Simulation summary

Compound & Symmetry & Case & lab value & Functional & E$_{form}$ [eV atom⁻¹] \\
\hline
rubidium copper phosphide Rb$_{2}$CuP & Cmcm & - & - & PBE & -0.29 \\
HBO & R-3c & - & HBO (boroxin): formation enthalpy = -1.453 eV/atom (298 K) & PBE & -1.27 \\
cadmium manganese oxide CdMn$_{2}$O$_{3}$ & Cmc2$_{1}$ & - & - & r2SCAN+U & -1.72 \\
Fe2RuIrAl & I4mm & - & - & r2SCAN & -0.40 \\
intermetallic Li$_{2}$Ta$_{3}$Ir$_{2}$Al & I$\bar{4}$2d & - & - & PBE & -0.32 \\
thorium nickel antimonide ThNiSb & Pnma & - & - & r2SCAN & -0.85 \\
sodium palladium fluoride Na$_{2}$PdF$_{4}$ & P4/mmm & - & - & r2SCAN+rVV10 & -2.28 \\
Hg$_{3}$IO$_{2}$ & C2/m & - & - & r2SCAN+D4 & -0.35 \\
AsP$_{2}$Y$_{4}$ & R$\bar{3}$m & - & - & r2SCAN & -1.56 \\
intermetallic U$_{4}$CoGa$_{12}$ & Im$\bar{3}$m & - & - & r2SCAN & -0.41 \\
lead gallium tantalum oxide Pb$_{2}$GaTaO$_{6}$ & Fm$\bar{3}$m & no spin & - & r2SCAN & -2.12 \\
cadmium metaborate & C2/c & - & - & r2SCAN+rVV10 & -2.26 \\
BaSrHg & I4mm & - & - & r2SCAN & -0.42 \\
potassium yttrium bismuth selenide K$_{2}$YBiSe$_{4}$ & P2/m & - & - & r2SCAN+rVV10 & -1.49 \\
F$_{6}$LiNaSi & P$\bar{3}$1c & - & - & r2SCAN & -3.37 \\
potassium indium selenide KInSe$_{2}$ & R$\bar{3}$m & - & - & r2SCAN+rVV10 & -1.06 \\
yttrium beryllium boride YBe$_{2}$B$_{2}$ & I4/mmm & - & - & r2SCAN & -0.35 \\
LiCuZr2S4 & P2/m & - & - & r2SCAN & -1.47 \\
Mn2FeReO6 & P21/c & - & - & r2SCAN & -1.75 \\
intermetallic BaCaCu$_{8}$ & P6/mmm & - & - & r2SCAN & 0.00 \\
cubic strontium iron rhenium oxide & - & - & - & r2SCAN+U & -2.49 \\
trigonal GST147 & - & - & formation enthalpy = -135.32 kJ/mol (layered tetradymite-like, 298 K, silver-saturated, extrapolated from 455-505 K, EMF of galvanic cells) & rev-vdW-DF2 & -0.12 \\
ReO2 & P42/mnm & - & ReO2 (phase not stated): formation enthalpy = -103.4 kcal/mol (298 K) & PBE & -1.34 \\
cubic perovskite barium metasilicate & Pm$\bar{3}$m & - & BaSiO3 (P212121): formation enthalpy = -1623.6 kJ/mol (298 K) & r2SCAN & -2.72 \\